Q: What does r2SCAN ΔSCF on r2SCAN+rVV10 geometries give for a surface Pt atom (bonded to H and 9 Pt, and to B of the adsorbate; 0.1 Å above the adsorbate-free surface's top heavy atom; one of 2 alike) beside reacted B2H6 (split into B2H3 (on Pt) and 3 × H (on Pt)) on pristine Pt(111) (coverage 0.94 per nm²) (remark: its lab check passed, but had no case like this; other products may be lower)?
A: The BE(Pt 4f7/2) relative to the Fermi edge with single-line experimental calibration is 71.59 eV, the Pt 4f7/2 CLS relative to the substrate component is 0.52 eV, the initial-state term of ΔE_B(Pt 4f7/2) relative to the substrate line is 0.03 eV and the final-state (screening) contribution to the Pt 4f7/2 binding energy shift from the substrate line is 0.49 eV.